First-principles data

dielectric-dependent PBE0 gives an AlGaAs₂ channel with an a-Nb₂O₅ dielectric (remark: a learned potential made the glass; this method failed its lab check) a calculated forbidden gap width of the dielectric of 5.268 eV. dielectric-dependent PBE0 gives a monolayer MoSe₂ channel with an a-Ga₀.₉Ta₀.₁O₁.₆ dielectric (remark: a learned potential made the glass; this method failed its lab check) a calculated forbidden gap width of the dielectric of 4.999 eV.